Formula & Symmetry & Case & Theory & Electron work function [eV] \\
\hline
Ga2Al3O8 & C2/m & (100) surface, 9.0 Å film & HSE & 7.6 \\
(100)-oriented tetragonal Pd4Ni5 surface & I4/mmm & d_slab = 7.8 Å & r²SCAN & 4.5 \\
(110)-oriented tetragonal ScV2 surface & I4/mmm & d_slab = 4.5 Å & GGA-PBEsol & 2.8 \\
(100)-oriented orthorhombic Ba3Pd2Ga2 surface & Immm & d_slab = 8.7 Å & GGA-PBEsol & 2.7 \\
ZrNi2Ga & - & film, in (110) orientation,, thickness ≈ 8 Å, Al substituted for the outermost Ga & GGA-PBEsol & 3.9 \\
ScPtSn & F-43m & (110) surface, 11.2 Å film & GGA-PBEsol & 4.0 \\
(110)-oriented cubic LaYRuPd surface & F-43m & d_slab = 7.4 Å & vdW-DF3-opt1 & 3.5 \\
MnFe3 & P63/mmc & (0001) surface, 3.9 Å film & r²SCAN & 4.4 \\